First-principles data

rev-vdW-DF2 gives Ge2SbGaTe5 (space group P3m1, #156) (+1% (0001) biaxial strain) an energy difference ΔE with respect to the unstrained lattice of 0.916 meV/atom and a mean in-plane stress σ_∥ (positive = tensile) of 0.681 GPa.
vdW-DF predicts that Ti2Ta2NbCo5 (space group P4/mmm, #123) (-1.5% (110) biaxial strain) (remark: doubtful) has an energy difference ΔE with respect to the unstrained lattice of 3.749 meV/atom.
DFT (LDA) gives 1T-SnSe2 (space group P-3m1) (+1% biaxial strain in the (0001) plane) an energy difference ΔE with respect to the unstrained lattice of 1.724 meV/atom and a mean in-plane stress σ_∥ (positive = tensile) of 1.091 GPa.
PET-OMat-S (machine-learned potential) gives tetragonal SrTiO3 (space group I4/mcm) (+1.5% biaxial strain in the (001) plane, other dimensions held) an energy difference ΔE with respect to the unstrained lattice of 6.111 meV/atom and a mean in-plane stress σ_∥ (positive = tensile) of 5.158 GPa.
SevenNet-l3i5 (machine-learned potential) gives Zr10Al3Sb3 (space group P-62m, #189) ((0001) biaxial strain, ε_∥ = +2.4%, ε_⊥ = 0) an energy difference ΔE with respect to the unstrained lattice of 17.62 meV/atom and a mean in-plane stress σ_∥ (positive = tensile) of 5.047 GPa.
MACE-MPA-0 (machine-learned potential) predicts that one-dimensional long-period superstructure PdCu3 (space group P4/mmm) (+1.8% shear strain between [001] and [100]) has an energy difference ΔE with respect to the unstrained lattice of 1.081 meV/atom and a shear component of the stress tensor of 1.491 GPa.
optB88-vdW predicts that 3R-WS2 (space group R3m, #160) ((10-10) biaxial strain, ε_∥ = +2%, ε_⊥ = 0) has an energy difference ΔE with respect to the unstrained lattice of 6.931 meV/atom and a mean in-plane stress σ_∥ (positive = tensile) of 2.870 GPa.
rigid-ion Morse (force field) predicts that Ba3SrO4 (space group Pm-3m, #221) (ε_[001] = +3%, uniaxial) has an energy difference ΔE with respect to the unstrained lattice of 6.773 meV/atom and a σ_uniaxial (tensile > 0) of 3.423 GPa.